hydroxylated α-cristobalite SiO2(101) (single silanols, 4.9 OH/nm²), band of the Si-O stretch of OH bonded to Si (mixed with the bend of OH bonded to Si; motion of the slab's own bonds; 7 modes per cell) at the reacting site before the step O-SiMe3* + BCl3 → O-BCl2* + SiMe3Cl (earlier: SiMe3(NMe2) binds at O-H and loses NMe2 as HNMe2), lateral cell size 1.6 nm² | r2SCAN+rVV10 (remark: such values missed their lab check in r2SCAN+rVV10) | harmonic wavenumber of the lowest mode in the band 892 cm-1 | harmonic wavenumber of the highest mode in the band 975 cm-1 | harmonic vibrational frequency for an electric field normal to the surface 928 cm-1 | infrared absorption wavenumber (harmonic approx., in-plane field) 911 cm-1